DFT results

α-Sc by AM05 → a 3.285 Å, c 5.102 Å [lab value: a = 3.31 Å (hexagonal)]